First-principles data

r2SCAN meta-GGA run on PdBaSi3 (I4mm, tetragonal), (100) face, 6.6 Å film finished: surface energy γ = 0.82 J/m2
PET-OMat-S (machine-learned potential) run on CuY2Te (Cmcm, orthorhombic), (001) face, 8.7 Å film finished: surface energy γ = 0.89 J/m2
HSE06 hybrid DFT run on HgSe (mercury selenide) (Pmn21, orthorhombic), (100) face, 9.8 Å film finished: surface energy γ = -0.09 J/m2
GGA-PBEsol run on Pt2ThB2C (I4/mmm, tetragonal), (100) face, 5.7 Å film finished: surface energy γ = 2.26 J/m2
r2SCAN meta-GGA run on Ni4YAs2 (P42/mnm, tetragonal), (001) face, 3.7 Å film finished: surface energy γ = 1.50 J/m2
LAK run on Pb3Mg2S4Se (R-3m, rhombohedral), (11-20) face, 6.0 Å film (remark: doubtful: it includes the strain energy of another functional's geometry) finished: surface energy γ = 0.54 J/m2
r2SCAN+SOC run on GaHg2CsSe4 (I222, orthorhombic), (001) face, 13.7 Å film (remark: doubtful: it includes the strain energy of another functional's geometry) finished: surface energy γ = 0.13 J/m2
HSE06 hybrid DFT run on Al2NiTa (P4/mmm, tetragonal), (110) face, 8.0 Å film (remark: doubtful: it includes the strain energy of another functional's geometry) finished: surface energy γ = 2.05 J/m2